Fe4SnSi3 (space group R3) was studied in DFT-LDA, where its formation enthalpy equals -0.39 eV per atom.